We ran GFN1-xTB (tight binding) on PbSi3CGe3 (space group R3m) and found that its DOS near E_F (about ±0.2 eV) is 0.083 states/eV per atom. When Cu5Ta (space group P-62m) is calculated with PET-MAD-S 1.6 (machine-learned potential) (remark: without LO-TO splitting), the highest-frequency Γ mode without LO–TO splitting is 229 1/cm.